compound, functional, remark, "interlayer mass-transport rate per path, exchange mechanism, downward, at 25 °C [s⁻¹]", "interlayer mass-transport rate per path, exchange mechanism, downward, at 100 °C [s⁻¹]", "interlayer mass-transport rate per path, exchange mechanism, downward, at 250 °C [s⁻¹]", "interlayer mass-transport rate per path, exchange mechanism, downward, at 400 °C [s⁻¹]"
"a single Cu adatom at a close-packed step, with Ti in every second site of its edge, of Cu(100)", transition-state theory on r2SCAN+rVV10 with PBEsol's prefactor, "this method missed its lab check on barriers; the added element's arrangement is assumed; the prefactor is assumed, and may be tenfold off", 5.1e+07, 4.8e+08, 6.3e+09, 2.6e+10